{"compound": "clean (110) surface of tungsten", "system": "N atom (bonded to 2 C, and to 2 W of the surface) of intact adsorbed imidazole, areal coverage of 0.88 per square nanometer", "method": "RPBE ΔSCF on r2SCAN+rVV10 geometries", "remark": "its lab check passed, but had no case like this", "N 1s core-level binding energy relative to EF (calibrated against one experimental peak) [eV]": 398.64}